Simulation summary

compound, symmetry, functional, result, measured
monoclinic CaGe2O5, -, HSE06 hybrid DFT, length of lattice vector a 6.585 Å; unit-cell parameter b 8.786 Å; cell parameter along the c axis 6.906 Å; density 4.811 g/cc; mean nearest-neighbour distance 1.835 Å; angle β between the conventional lattice vectors a and c 113.5 degrees, CaGe2O5 (phase not stated): density = 4.86 g/cm³
MgPtF6, P-31c, r2SCAN meta-GGA, density 5.765 g/cc; mean nearest-neighbour distance 1.949 Å; length of lattice vector a 4.898 Å; cell parameter along the c axis 9.242 Å; average Mg-site bond length (6 nearest neighbors) 1.992 Å, -